Calculated properties

According to r2SCAN meta-GGA, BaSn3 (space group P63/mmc) has a plasma frequency ωp of 5.2 eV, a square root of the mean-square Fermi velocity of 0.94 ×10⁶ m/s, a spin-summed density of states at the Fermi energy of 0.38 per eV per atom, an electron-phonon coupling strength of 0.77, a λtr of 1.02 and a median phonon energy weighted by α_tr²F(ω)/ω of 7.1 meV. According to r2SCAN meta-GGA, ZnAl (space group R-3m, rhombohedral) has a Drude plasma frequency in the a direction of 10 eV and an ωp (E ∥ c) of 11 eV. According to PBEsol + SOC, ThAu2 (space group P6/mmm) has a Drude plasma frequency in the a direction of 4.2 eV and an ωp (E ∥ c) of 5.0 eV. According to r2SCAN meta-GGA, RuSn2 (space group I4/mcm, tetragonal) has a plasma frequency ωp of 5.5 eV, a square root of the mean-square Fermi velocity of 0.66 ×10⁶ m/s, a spin-summed density of states at the Fermi energy of 0.53 per eV per atom, an electron-phonon coupling strength of 0.49, a λtr of 0.52 and a median phonon energy weighted by α_tr²F(ω)/ω of 11 meV. At the DFT (PBEsol) level, SmCoSb2 (space group P4/nmm) shows a plasma energy of the carriers of each spin of 2.3 eV, a density of states at the Fermi level per spin of 0.26 per eV per atom, an electron-phonon coupling strength for carriers of either spin of 0.34 and an electron–phonon transport coupling constant λtr for carriers of either spin of 0.36. At the PBEsol + SOC level, HfRuIrIn (space group F-43m) shows a plasma frequency ωp of 1.7 eV, a square root of the mean-square Fermi velocity of 0.41 ×10⁶ m/s, an ω_log of 15 meV, an α²F(ω)/ω-weighted RMS phonon energy of 19 meV, a product λ⟨ω²⟩ of electron-phonon coupling strength and mean-square phonon energy of 13 meV² and an energy below which phonons contribute 50% of the EPC constant λ of 18 meV. At the r2SCAN meta-GGA level, Sr2Pd6As3 (space group P-62m, hexagonal) shows a plasma frequency ωp of 2.7 eV, a square root of the mean-square Fermi velocity of 0.49 ×10⁶ m/s, an ω_log of 12 meV, an α²F(ω)/ω-weighted RMS phonon energy of 15 meV, a product λ⟨ω²⟩ of electron-phonon coupling strength and mean-square phonon energy of 35 meV² and an energy below which phonons contribute 50% of the EPC constant λ of 12 meV. At the r2SCAN meta-GGA level, PtAg3 (space group Pm-3m) shows a plasma frequency ωp of 7.1 eV, a square root of the mean-square Fermi velocity of 1.01 ×10⁶ m/s, an ω_log of 12 meV, an α²F(ω)/ω-weighted RMS phonon energy of 14 meV, a product λ⟨ω²⟩ of electron-phonon coupling strength and mean-square phonon energy of 25 meV² and an energy below which phonons contribute 50% of the EPC constant λ of 13 meV. According to r2SCAN meta-GGA, Sr2MgAu4Al3 (space group P-4m2) has a plasma frequency ωp of 4.7 eV, a square root of the mean-square Fermi velocity of 0.60 ×10⁶ m/s, an ω_log of 8.3 meV, an α²F(ω)/ω-weighted RMS phonon energy of 15 meV, a product λ⟨ω²⟩ of electron-phonon coupling strength and mean-square phonon energy of 140 meV² and an energy below which phonons contribute 50% of the EPC constant λ of 7.3 meV. According to DFT (PBEsol), Heusler Ru2FeSi has a Drude plasma energy ħω_p in the majority-spin channel of 4.1 eV, a majority-spin density of states at the Fermi level of 0.60 per eV per atom, an electron-phonon coupling strength in the majority-spin channel of 0.46, a λtr (majority spin) of 0.53, a plasma frequency of the minority-spin carriers of 1.9 eV and a minority-spin DOS at EF of 0.15 per eV per atom. At the PBEsol + SOC level, SrIrGe3 (space group I4mm, tetragonal) shows a plasma frequency ωp of 3.9 eV, a square root of the mean-square Fermi velocity of 0.59 ×10⁶ m/s, a spin-summed density of states at the Fermi energy of 0.33 per eV per atom, an electron-phonon coupling strength of 0.40, a λtr of 0.38 and a median phonon energy weighted by α_tr²F(ω)/ω of 14 meV. According to r2SCAN meta-GGA, BaRh2Sn2 (space group I4/mmm, tetragonal) has a plasma frequency ωp of 3.5 eV, a square root of the mean-square Fermi velocity of 0.59 ×10⁶ m/s, a spin-summed density of states at the Fermi energy of 0.31 per eV per atom, an electron-phonon coupling strength of 0.25, a λtr of 0.25 and a median phonon energy weighted by α_tr²F(ω)/ω of 8.1 meV. At the DFT (PBEsol) level, double perovskite Ba2MnReO6 shows a Drude plasma energy ħω_p in the majority-spin channel of 2.0 eV, a majority-spin density of states at the Fermi level of 0.19 per eV per atom, an electron-phonon coupling strength in the majority-spin channel of 1.99, a λtr (majority spin) of 2.40, a plasma frequency of the minority-spin carriers of 2.2 eV and a minority-spin DOS at EF of 0.27 per eV per atom. At the r2SCAN meta-GGA level, Sc3Ru2Zn (space group P4/mmm) shows a plasma frequency ωp of 5.8 eV, a square root of the mean-square Fermi velocity of 0.59 ×10⁶ m/s, an ω_log of 16 meV, an α²F(ω)/ω-weighted RMS phonon energy of 20 meV, a product λ⟨ω²⟩ of electron-phonon coupling strength and mean-square phonon energy of 140 meV² and an energy below which phonons contribute 50% of the EPC constant λ of 16 meV. At the r2SCAN meta-GGA level, TmPdSn (space group P-62m, hexagonal) shows a plasma frequency ωp of 3.3 eV, a square root of the mean-square Fermi velocity of 0.47 ×10⁶ m/s, an ω_log of 9.6 meV, an α²F(ω)/ω-weighted RMS phonon energy of 12 meV, a product λ⟨ω²⟩ of electron-phonon coupling strength and mean-square phonon energy of 49 meV² and an energy below which phonons contribute 50% of the EPC constant λ of 10 meV. According to r2SCAN meta-GGA, Li15Ge4 (space group I-43d) has a plasma frequency ωp of 1.7 eV, a square root of the mean-square Fermi velocity of 0.21 ×10⁶ m/s, an ω_log of 25 meV, an α²F(ω)/ω-weighted RMS phonon energy of 33 meV, a product λ⟨ω²⟩ of electron-phonon coupling strength and mean-square phonon energy of 500 meV² and an energy below which phonons contribute 50% of the EPC constant λ of 30 meV. According to PBEsol + SOC, Sc3PtGa5 (space group P-62m, hexagonal) has a plasma frequency ωp of 2.6 eV, a square root of the mean-square Fermi velocity of 0.42 ×10⁶ m/s, a spin-summed density of states at the Fermi energy of 0.25 per eV per atom, an electron-phonon coupling strength of 0.16, a λtr of 0.17 and a median phonon energy weighted by α_tr²F(ω)/ω of 22 meV. According to DFT (PBEsol), NbSe3 (space group P21/m, monoclinic) has a plasma frequency ωp of 1.7 eV, a square root of the mean-square Fermi velocity of 0.37 ×10⁶ m/s, a spin-summed density of states at the Fermi energy of 0.18 per eV per atom, an electron-phonon coupling strength of 0.46, a λtr of 0.74 and a median phonon energy weighted by α_tr²F(ω)/ω of 11 meV. As measured, NbSe3 (P21/m) has a plasma energy of 1.15 eV (along chain direction). At the r2SCAN meta-GGA level, ThCoGa (space group P-62m) shows a plasma frequency ωp of 3.2 eV, a square root of the mean-square Fermi velocity of 0.33 ×10⁶ m/s, a spin-summed density of states at the Fermi energy of 0.65 per eV per atom, an electron-phonon coupling strength of 0.48, a λtr of 0.49 and a median phonon energy weighted by α_tr²F(ω)/ω of 13 meV. At the r2SCAN meta-GGA level, YNi4Si (space group Cmmm) shows a plasma frequency ωp of 4.4 eV, a square root of the mean-square Fermi velocity of 0.42 ×10⁶ m/s, an ω_log of 21 meV, an α²F(ω)/ω-weighted RMS phonon energy of 24 meV, a product λ⟨ω²⟩ of electron-phonon coupling strength and mean-square phonon energy of 160 meV² and an energy below which phonons contribute 50% of the EPC constant λ of 20 meV. At the PBEsol + SOC level, ScAu3 (space group Pmmn, orthorhombic) shows a Drude plasma frequency in the a direction of 4.9 eV, a b-axis plasma energy of 4.2 eV and an ωp (E ∥ c) of 3.5 eV. According to r2SCAN meta-GGA, WPt2 (space group Immm, orthorhombic) has a Drude plasma frequency in the a direction of 8.3 eV, a b-axis plasma energy of 5.2 eV and an ωp (E ∥ c) of 4.0 eV. According to r2SCAN meta-GGA, Ni2Si (space group P-62m, hexagonal) has a plasma frequency ωp of 4.1 eV, a square root of the mean-square Fermi velocity of 0.47 ×10⁶ m/s, an ω_log of 20 meV, an α²F(ω)/ω-weighted RMS phonon energy of 25 meV, a product λ⟨ω²⟩ of electron-phonon coupling strength and mean-square phonon energy of 130 meV² and an energy below which phonons contribute 50% of the EPC constant λ of 21 meV. When Ni2Si (Pnma) is measured, the plasma energy is 2.4 eV (optical). According to r2SCAN meta-GGA, Zr2Mo2C3 (space group C2/m) has a plasma frequency ωp of 4.0 eV, a square root of the mean-square Fermi velocity of 0.44 ×10⁶ m/s, a spin-summed density of states at the Fermi energy of 0.42 per eV per atom, an electron-phonon coupling strength of 0.50, a λtr of 0.50 and a median phonon energy weighted by α_tr²F(ω)/ω of 25 meV. According to r2SCAN meta-GGA, D019 WIr3 (space group P63/mmc) has a Drude plasma frequency in the a direction of 4.8 eV and an ωp (E ∥ c) of 5.5 eV. At the PBEsol + SOC level, BaAuGe3 (space group I4mm, tetragonal) shows a plasma frequency ωp of 4.8 eV, a square root of the mean-square Fermi velocity of 0.88 ×10⁶ m/s, a spin-summed density of states at the Fermi energy of 0.25 per eV per atom, an electron-phonon coupling strength of 0.36, a λtr of 0.37 and a median phonon energy weighted by α_tr²F(ω)/ω of 13 meV. At the r2SCAN meta-GGA level, Ru5Si3 (space group Pbam, orthorhombic) shows a plasma frequency ωp of 3.1 eV, a square root of the mean-square Fermi velocity of 0.26 ×10⁶ m/s, a spin-summed density of states at the Fermi energy of 0.71 per eV per atom, an electron-phonon coupling strength of 0.69, a λtr of 0.72 and a median phonon energy weighted by α_tr²F(ω)/ω of 17 meV. At the r2SCAN meta-GGA level, HfTa2C3 (space group Immm, orthorhombic) shows a Drude plasma frequency in the a direction of 6.9 eV, a b-axis plasma energy of 7.3 eV and an ωp (E ∥ c) of 6.2 eV. According to r2SCAN meta-GGA, L12 YPd3 (space group Pm-3m, cubic) has a plasma frequency ωp of 4.7 eV, a square root of the mean-square Fermi velocity of 0.74 ×10⁶ m/s, a spin-summed density of states at the Fermi energy of 0.27 per eV per atom, an electron-phonon coupling strength of 0.11, a λtr of 0.13 and a median phonon energy weighted by α_tr²F(ω)/ω of 14 meV. According to DFT (PBEsol), Mn2CoSn3 (space group Cmmm, orthorhombic) has a Drude plasma energy ħω_p in the majority-spin channel of 3.3 eV, a majority-spin density of states at the Fermi level of 0.15 per eV per atom, an electron-phonon coupling strength in the majority-spin channel of 0.16, a λtr (majority spin) of 0.17, a plasma frequency of the minority-spin carriers of 2.0 eV and a minority-spin DOS at EF of 0.56 per eV per atom. At the PBEsol + SOC level, BaAu2 (space group P6/mmm) shows a plasma frequency ωp of 4.2 eV, a square root of the mean-square Fermi velocity of 0.73 ×10⁶ m/s, a spin-summed density of states at the Fermi energy of 0.34 per eV per atom, an electron-phonon coupling strength of 0.30, a λtr of 0.29 and a median phonon energy weighted by α_tr²F(ω)/ω of 5.8 meV. According to r2SCAN meta-GGA, hexagonal PtSn has a plasma frequency ωp of 7.4 eV, a square root of the mean-square Fermi velocity of 1.12 ×10⁶ m/s, a spin-summed density of states at the Fermi energy of 0.34 per eV per atom, an electron-phonon coupling strength of 0.37, a λtr of 0.36 and a median phonon energy weighted by α_tr²F(ω)/ω of 8.7 meV.